DFT results

Ag2HgSiSeS3 in Cm was studied in r²SCAN, where its rigidity modulus equals 15.7 GPa, its Young's modulus of elasticity equals 42.9 GPa, its Poisson's ratio ν equals 0.37, its D_calc equals 5.56 g cm⁻³, its bulk modulus −V(∂P/∂V) equals 52.9 GPa and its A_U equals 0.62.

Within r²SCAN, Sr2CuSn3 in Fmmm is found to have a rigidity modulus of 29.1 GPa, a Young's modulus of elasticity of 71.7 GPa, a Poisson's ratio ν of 0.23, a D_calc of 5.55 g cm⁻³, a bulk modulus −V(∂P/∂V) of 41.7 GPa and an A_U of 0.58.

Sc2Pd2Ga3 in C2/m was studied in r²SCAN, where its rigidity modulus equals 47.5 GPa, its Young's modulus of elasticity equals 126 GPa, its Poisson's ratio ν equals 0.32, its D_calc equals 7.08 g cm⁻³, its bulk modulus −V(∂P/∂V) equals 116 GPa and its A_U equals 0.59.

Within r²SCAN, Rb in Im-3m is found to have a rigidity modulus of 0.9 GPa, a Young's modulus of elasticity of 2.5 GPa, a Poisson's ratio ν of 0.34, a D_calc of 1.50 g cm⁻³, a bulk modulus −V(∂P/∂V) of 2.6 GPa and an A_U of 4.2. When it is measured, the shear modulus is 0.91 GPa (bcc, 298 K, annealed), the Young's modulus is 2.35 GPa (bcc, 298 K), the Poisson's ratio is 0.29 (bcc), the density is 1.53 g/cm³ (cubic) and the bulk modulus is 3 GPa.

MgSb2Te4 in C2/m was studied in r2SCAN+rVV10, where its rigidity modulus equals 19.0 GPa, its Young's modulus of elasticity equals 48.4 GPa, its Poisson's ratio ν equals 0.27, its D_calc equals 5.80 g cm⁻³, its bulk modulus −V(∂P/∂V) equals 35.1 GPa and its A_U equals 0.76.

Mn5SiB2 in I4/mcm was studied in r²SCAN, where its rigidity modulus equals 135 GPa, its Young's modulus of elasticity equals 317 GPa, its Poisson's ratio ν equals 0.18, its D_calc equals 6.65 g cm⁻³, its bulk modulus −V(∂P/∂V) equals 162 GPa and its A_U equals 0.27.

Yb2Ag7 in Cmcm was studied in r²SCAN, where its rigidity modulus equals 30.2 GPa, its Young's modulus of elasticity equals 80.4 GPa, its Poisson's ratio ν equals 0.33, its D_calc equals 10.1 g cm⁻³, its bulk modulus −V(∂P/∂V) equals 78.5 GPa and its A_U equals 0.09.

Within r2SCAN+rVV10, In8As7P in F-43m is found to have a rigidity modulus of 29.2 GPa, a Young's modulus of elasticity of 75.6 GPa, a Poisson's ratio ν of 0.29, a D_calc of 5.51 g cm⁻³, a bulk modulus −V(∂P/∂V) of 61.4 GPa and an A_U of 0.69.